Calculated properties

According to PBEsol on r²SCAN+rVV10 geometries, a free-standing (211) film of 5 cation layers cut from antipolar orthorhombic (Pbca) HfO2 (indexed on a 10.0 × 5.2 × 5.0 Å cell, with 4 H2O taken up on each face per 89 Å² cell) (remark: the same calculation in r2SCAN+rVV10 missed its lab check) has a surface formation energy (mean of both faces, relative to the crystal and free H2O at 0 K) of 0.3 J/m² and an adsorption energy per H$_2$O relative to the bare film (negative if favorable) of -1.387 eV.